Simulation summary

Task: estimate the HSE result for Na2O (space group Fd-3m) (+2% biaxial strain in the (111) plane).
Answer: computed smallest direct gap 2.343 eV, energy relative to the unstrained cell 2.097 meV/atom and mean in-plane stress, positive in tension 0.420 GPa

Task: estimate the HSE result for CsAgCdSe<sub>2</sub> (cesium silver cadmium selenide) (space group I-4m2, #119).
Answer: computed smallest direct gap 1.736 eV and median energy of the optical transitions 6.209 eV

Q: What does r²SCAN give for Ga<sub>2</sub>AlP<sub>3</sub> (gallium aluminum phosphide) (space group Cm, #8) (Cm order with 44% unlike pairs)?
A: The computed smallest direct gap is 1.907 eV.

Task: estimate the rVV10 result for C<sub>4</sub>H<sub>6</sub>N<sub>4</sub>O<sub>3</sub>Se<sub>2</sub> (space group P-1, #2) (-1.6% biaxial strain in the (100) plane).
Answer: computed smallest direct gap 3.003 eV

Q: What does HSEsol give for NaLiZnO<sub>2</sub> (sodium lithium zinc oxide) (space group P3m1, #156) (-1.2% uniaxial strain along [0001])?
A: The computed smallest direct gap is 3.291 eV and the hole mass (harmonic mean over directions) is 1.176 m_e.

Task: estimate the rVV10 result for C<sub>3</sub>H<sub>5</sub>NTe<sub>2</sub> (space group P-1, #2) (on the lattice of C3H5NSe2).
Answer: computed smallest direct gap 1.509 eV

Task: estimate the sX-LDA result for ordered Mg<sub>0.25</sub>Hg<sub>0.5</sub>Zn<sub>0.25</sub>Te (space group I-4, #82) (on the lattice of CdHg2ZnTe4).
Answer: computed smallest direct gap 1.098 eV

Task: estimate the HSE06@PBE result for PbZn<sub>5</sub>S<sub>6</sub> (lead zinc sulfide) (space group P3m1, #156).
Answer: computed smallest direct gap 1.868 eV

Task: estimate the HSE06@PBE result for β-Si<sub>3</sub>N<sub>4</sub> (-1.6% uniaxial strain along [0001]).
Answer: computed smallest direct gap 6.267 eV
In the lab, unstrained Si3N4 (c (cubic), Fd-3m) shows a band gap of 4.8 eV.

Task: estimate the N12-SX result for ilmenite-type ZnGeO<sub>3</sub> (space group R-3, #148).
Answer: computed smallest direct gap 4.801 eV

Q: What does B1WC give for MgAs2O6 (space group P-421m)?
A: The computed smallest direct gap is 1.752 eV.

Task: estimate the DFT-LDA result for C5H5N3O (space group P-1) (at 4 GPa).
Answer: computed smallest direct gap 1.886 eV

Q: What does vdW-DF3-opt2 give for Ba<sub>2</sub>HfO<sub>4</sub> (barium hafnium oxide) (space group I4/mmm, #139)?
A: The computed smallest direct gap is 3.590 eV.

Q: What does HSE give for Zn<sub>2</sub>GaBiO<sub>6</sub> (zinc gallium bismuth oxide) (space group R3, #146)?
A: The computed smallest direct gap is 1.975 eV.

Q: What does M11 give for ordered InP<sub>0.4</sub>As<sub>0.4</sub>Sb<sub>0.2</sub> (space group C2, #5)?
A: The computed smallest direct gap is 4.350 eV.

Q: What does GGA-PBEsol give for Zn₂HgBeS₄ (space group R3m)?
A: The computed smallest direct gap is 0.985 eV.

Q: What does r2SCAN-L give for ordered Cd<sub>0.5</sub>Zn<sub>0.5</sub>O (space group I-42d, #122) (remark: doubtful: the gap is so narrow that the bands may be crossed or inverted)?
A: The computed smallest direct gap is 0.112 eV.

Q: What does HSE give for Cd<sub>2</sub>Pb<sub>3</sub>S<sub>3</sub>Se<sub>2</sub> (space group Imm2, #44) (on the lattice of Mg2Pb3S3Se2)?
A: The computed smallest direct gap is 1.279 eV.

Task: estimate the B3PW91 result for CdGa<sub>4</sub>Se<sub>7</sub> (cadmium gallium selenide) (space group C2/c, #15).
Answer: computed smallest direct gap 1.281 eV

Task: estimate the HSE result for Be<sub>2</sub>Cd<sub>3</sub>SSe<sub>4</sub> (space group I-4m2, #119).
Answer: computed smallest direct gap 2.044 eV

Task: estimate the rVV10 result for ZnTe (zinc telluride) (space group P4/nmm, #129) (remark: doubtful: the gap is so narrow that the bands may be crossed or inverted).
Answer: computed smallest direct gap 0.118 eV
In the lab, ZnTe (zincblende, F-43m) shows a band gap of 2.3 eV.

Task: estimate the PBEsol+D3(BJ) result for TeP<sub>2</sub>O<sub>6</sub>F<sub>2</sub> (space group P-3, #147) (+1% biaxial strain in the (0001) plane).
Answer: computed smallest direct gap 3.631 eV

Q: What does revM06 give for MgGaF<sub>5</sub> (magnesium gallium fluoride) (space group C2/c, #15) (-3.6% biaxial strain in the (100) plane)?
A: The computed smallest direct gap is 10.57 eV.

Q: What does SCAN give for Y4S3O4 (space group Amm2) (at 3 GPa)?
A: The computed smallest direct gap is 2.580 eV.

Task: estimate the revM06 result for PbTaNO<sub>2</sub> (space group Imma, #74).
Answer: computed smallest direct gap 3.559 eV

Q: What does DFT-LDA give for Pb<sub>3</sub>Zn<sub>2</sub>Sn<sub>3</sub>S<sub>8</sub> (lead zinc tin sulfide) (space group Cm, #8) (on the lattice of Pb3Cd2Sn3S8)?
A: The computed smallest direct gap is 0.558 eV.

Task: estimate the evGW0@r2SCAN result for Hf<sub>2</sub>TiSe<sub>6</sub> (hafnium titanium selenide) (space group R-3, #148) (on the lattice of Hf2ZrSe6).
Answer: computed smallest direct gap 1.950 eV

Q: What does HSE give for YTlSeTe (space group P-6m2, #187)?
A: The computed smallest direct gap is 2.547 eV, the shear modulus (Hill average) is 20.60 GPa, the Young's modulus (Hill average) is 52.00 GPa, the elastic constant C11 is 63.64 GPa, the elastic constant C12 is 22.37 GPa and the elastic constant C13 is 22.78 GPa.

Q: What does HSE12 give for MgGeP<sub>2</sub> (space group I-42d, #122) (+1% biaxial strain in the (001) plane)?
A: The computed smallest direct gap is 2.243 eV and the median energy of the optical transitions is 5.330 eV.
Experimentally, unstrained MgGeP2 (sphalerite, F-43m) has a band gap of 2.0 eV.

Task: estimate the M08-SO result for ZrTi<sub>2</sub>Pt<sub>3</sub>Si<sub>3</sub> (zirconium titanium platinum silicide) (space group P3m1, #156) (+1% biaxial strain in the (0001) plane).
Answer: computed smallest direct gap 4.245 eV

Task: estimate the GW (G0W0@PBE) result for delafossite YCuO2 (space group R-3m) (+1.2% biaxial strain in the (10-10) plane).
Answer: computed smallest direct gap 3.870 eV

Q: What does MS-B86bl give for ordered Al<sub>0.5</sub>In<sub>0.5</sub>P<sub>0.5</sub>Sb<sub>0.5</sub> (space group Pm, #6)?
A: The computed smallest direct gap is 0.388 eV.